Computed values

r2SCAN+rVV10 gives a C atom (bonded to 3 C) of intact adsorbed Ru(EtCp)2 on buckled-dimer Si0.5Ge0.5(100)p(2×2) surface without adsorbates (θ = 0.82 nm⁻²) (remark: one random arrangement of the alloy; partly dissociated, with a bond stretched by over 18%) a min. C-C bond distance of 1.37 Å, a longest C–C bond of 1.49 Å and a height relative to the topmost heavy atom of the surface before adsorption of 2.3 Å.